Calculated properties

At the AM05 level, Ag3LaGa2O6 in C2/m, #12 (remark: doubtful: it includes the strain energy of another functional's geometry) shows an energy of mixing from AgGaO2 and AgLaO2 in the R-3m structure of 84.75 meV/atom.